Calculated properties

## orthorhombic Sr<sub>2</sub>HfS<sub>4</sub> [Pbam], +1% axial strain along [010] at fixed cross-section
r2SCAN results
⟨d<sub>NN</sub>⟩: 2.665 Å
shortest bond length from S to its first coordination sphere: 2.512 Å
maximum first-shell bond length around sulfur: 2.638 Å

## hexagonal TiNiIn [P6<sub>3</sub>/mmc], keeping the TiPtIn lattice
r2SCAN results
⟨d<sub>NN</sub>⟩: 2.716 Å
mean Ni-site bond distance (CN = 11): 2.883 Å

## rhombohedral PbRuF<sub>6</sub> [R-3], keeping the PbMnF<sub>6</sub> lattice
PBEsol results
⟨d<sub>NN</sub>⟩: 1.984 Å
mean Ru-site bond distance (CN = 6): 1.918 Å

## trigonal silver dicyanamide, shear strain of +2.25% between the [0001] and [11-20] directions
r2SCAN results
⟨d<sub>NN</sub>⟩: 1.334 Å
shortest bond length from Ag to its first coordination sphere: 2.052 Å
maximum first-shell bond length around silver: 2.056 Å

## monoclinic Al<sub>3</sub>P<sub>2</sub>Sb [Cm], keeping the Ga<sub>3</sub>P<sub>2</sub>Sb lattice
r2SCAN results
⟨d<sub>NN</sub>⟩: 2.409 Å
mean Al-site bond distance (CN = 4): 2.464 Å

## MgLuYAl [F-43m], on the lattice of MgLaYAl
PBEsol results
⟨d<sub>NN</sub>⟩: 3.232 Å
mean Lu-site bond distance (CN = 8): 3.232 Å

## rhombohedral InGa<sub>3</sub>Te<sub>2</sub>Se<sub>2</sub> [R3m], (0001) biaxial strain, ε<sub>∥</sub> = +1%, ε<sub>⊥</sub> = 0
r2SCAN+D3(BJ) results
⟨d<sub>NN</sub>⟩: 2.567 Å
shortest bond length from Se to its first coordination sphere: 2.539 Å
maximum first-shell bond length around selenium: 2.543 Å

## rhombohedral MgSnPAs [R3m], keeping the CdSnPAs lattice
r2SCAN results
⟨d<sub>NN</sub>⟩: 2.532 Å
mean Mg-site bond distance (CN = 4): 2.583 Å

## trigonal Al<sub>2</sub>B [P-3m1], keeping the Al<sub>2</sub>C lattice
r2SCAN+D3(BJ) results
⟨d<sub>NN</sub>⟩: 2.103 Å
mean B-site bond distance (CN = 6): 2.103 Å

## tetragonal NaLiIn<sub>2</sub>Se<sub>4</sub> [I-4], keeping the NaLiGa<sub>2</sub>Se<sub>4</sub> lattice
r2SCAN results
⟨d<sub>NN</sub>⟩: 2.516 Å
mean In-site bond distance (CN = 4): 2.545 Å

## MgCu4P2 [P42/mnm], -2.4% biaxial strain in the (001) plane, other dimensions held
r2SCAN results
⟨d<sub>NN</sub>⟩: 2.315 Å
shortest bond length from Mg to its first coordination sphere: 2.690 Å
maximum first-shell bond length around magnesium: 3.140 Å

## hexagonal AlIn<sub>2</sub>GaO<sub>6</sub> [P-6m2], keeping the ScIn<sub>2</sub>GaO<sub>6</sub> lattice
r2SCAN results
⟨d<sub>NN</sub>⟩: 2.015 Å
mean Al-site bond distance (CN = 5): 1.940 Å

## orthorhombic TiNb<sub>2</sub>RuN<sub>2</sub> [Imm2], keeping the TiMo<sub>2</sub>RuN<sub>2</sub> lattice
r2SCAN results
⟨d<sub>NN</sub>⟩: 2.084 Å
mean Nb-site bond distance (CN = 3): 2.111 Å

## trigonal Mo<sub>2</sub>W<sub>7</sub> [P-3m1], keeping the Ti<sub>2</sub>W<sub>7</sub> lattice
r2SCAN results
⟨d<sub>NN</sub>⟩: 2.728 Å
mean Mo-site bond distance (CN = 14): 2.920 Å

## tetragonal Ba<sub>3</sub>Sc<sub>2</sub>Cu<sub>2</sub>O<sub>5</sub>S<sub>2</sub> [I4/mmm], -2.25% axial strain along [001] at fixed cross-section
r2SCAN results
⟨d<sub>NN</sub>⟩: 2.300 Å
shortest bond length from Sc to its first coordination sphere: 1.971 Å
maximum first-shell bond length around scandium: 2.085 Å

## wurtzite cadmium telluride, +1% axial strain along [0001] at fixed cross-section
HSE06 results
⟨d<sub>NN</sub>⟩: 2.849 Å
shortest bond length from Te to its first coordination sphere: 2.849 Å
maximum first-shell bond length around tellurium: 2.861 Å

## Pt2B [P63/mmc], +3.38% shear strain between [0001] and [11-20]
r2SCAN results
⟨d<sub>NN</sub>⟩: 2.170 Å
shortest bond length from Pt to its first coordination sphere: 2.170 Å
maximum first-shell bond length around platinum: 2.200 Å

## orthorhombic Ba<sub>2</sub>Ta<sub>2</sub>O<sub>7</sub> [Imma], shear strain of +1.2% between the [001] and [010] directions
r2SCAN results
⟨d<sub>NN</sub>⟩: 2.080 Å
shortest bond length from Ta to its first coordination sphere: 1.932 Å
maximum first-shell bond length around tantalum: 2.040 Å

## orthorhombic La<sub>2</sub>GaSn [Amm2], keeping the Sr<sub>2</sub>GaSn lattice
r2SCAN results
⟨d<sub>NN</sub>⟩: 3.152 Å
mean La-site bond distance (CN = 7): 3.445 Å

## InAl3AsSb3 [R3m], on the lattice of GaAl3AsSb3
r2SCAN results
⟨d<sub>NN</sub>⟩: 2.573 Å
mean In-site bond distance (CN = 4): 2.722 Å

## trigonal RbCdInBr<sub>6</sub> [P312], keeping the RbCdInCl<sub>6</sub> lattice
r2SCAN results
⟨d<sub>NN</sub>⟩: 2.717 Å
mean Br-site bond distance (CN = 2): 2.682 Å

## tetragonal LaPt<sub>2</sub>Ge<sub>2</sub> [I4/mmm], keeping the LaFe<sub>2</sub>Ge<sub>2</sub> lattice
r2SCAN results
⟨d<sub>NN</sub>⟩: 2.558 Å
mean Pt-site bond distance (CN = 4): 2.461 Å

## tetragonal ScAg<sub>2</sub>Ga<sub>2</sub> [I4/mmm], keeping the YAg<sub>2</sub>Ga<sub>2</sub> lattice
r2SCAN results
⟨d<sub>NN</sub>⟩: 2.639 Å
mean Sc-site bond distance (CN = 16): 3.335 Å

## tetragonal TaNbAu<sub>2</sub> [P4/mmm], keeping the TaNbPd<sub>2</sub> lattice
r2SCAN results
⟨d<sub>NN</sub>⟩: 2.799 Å
mean Au-site bond distance (CN = 12): 2.834 Å